[DFT (r2SCAN)] Ca2In3Sn3 (Pmmm): energy of the lowest-lying plasmon = 12.02 eV
[DFT (r2SCAN)] Ti2Pd3 (Cmcm): energy of the lowest-lying plasmon = 10.80 eV, hyperbolic window width = 0.00 eV
[DFT (r2SCAN)] eta-carbide-type Ti3Cu3O: energy of the lowest-lying plasmon = 9.63 eV
[DFT (r2SCAN)] LaPdCu4 (P-6m2): energy of the lowest-lying plasmon = 22.40 eV, hyperbolic window width = 0.00 eV
[DFT (r2SCAN)] Ti5NbC3 (C2/m): energy of the lowest-lying plasmon = 15.86 eV, hyperbolic window width = 0.00 eV
[DFT (r2SCAN)] CaIr3Si2 (Imma): energy of the lowest-lying plasmon = 19.66 eV
[DFT (r2SCAN)] ZrCuGa (P6_3/mmc): energy of the lowest-lying plasmon = 14.56 eV
[DFT (r2SCAN)] DyIr2Si2 (I4/mmm): energy of the lowest-lying plasmon = 17.37 eV, hyperbolic window width = 0.00 eV
[DFT (r2SCAN)] Ni20Zn3B6 (Fm-3m): energy of the lowest-lying plasmon = 16.92 eV
[DFT (r2SCAN)] YAuZn (P-62m): energy of the lowest-lying plasmon = 6.79 eV, hyperbolic window width = 0.00 eV
[DFT (r2SCAN)] LuNi4P2 (P42/mnm): energy of the lowest-lying plasmon = 19.30 eV
[DFT (r2SCAN)] K2Ag (P6/mmm): energy of the lowest-lying plasmon = 1.02 eV, interband transition threshold = 1.15 eV, photon-energy span of the clear window above the plasmon = 0.13 eV
[DFT (r2SCAN)] NaAu4Ga2 (P2_1/c): energy of the lowest-lying plasmon = 10.11 eV
[DFT (r2SCAN)] FeSi2 (P4/mmm): energy of the lowest-lying plasmon = 21.40 eV, hyperbolic window width = 0.00 eV
[DFT (r2SCAN)] zeta-Cu10Sn3 (P6_3/m): energy of the lowest-lying plasmon = 13.70 eV
[DFT (r2SCAN)] Nb6IrPt (Pm-3): energy of the lowest-lying plasmon = 14.16 eV
[DFT (r2SCAN)] NiRhP (P-62m): energy of the lowest-lying plasmon = 22.95 eV, hyperbolic window width = 0.00 eV
[DFT (r2SCAN)] Au2GeTe (R-3m): energy of the lowest-lying plasmon = 7.21 eV
[DFT (r2SCAN)] ScRhSn (P-62m): energy of the lowest-lying plasmon = 11.10 eV, hyperbolic window width = 0.25 eV
[DFT (r2SCAN)] Mg3Pt2Al (Fd-3m): energy of the lowest-lying plasmon = 14.77 eV
[DFT (r2SCAN)] Ir2Ge3 (R-3c): energy of the lowest-lying plasmon = 18.81 eV, hyperbolic window width = 0.00 eV
[r2SCAN+rVV10] ZrSnPo (P4/nmm): energy of the lowest-lying plasmon = 16.28 eV, hyperbolic window width = 0.35 eV
[DFT (r2SCAN)] NbVC (P3m1): energy of the lowest-lying plasmon = 19.64 eV, hyperbolic window width = 0.00 eV
[DFT (r2SCAN)] HfTaN (P4/nmm): energy of the lowest-lying plasmon = 15.75 eV, hyperbolic window width = 0.00 eV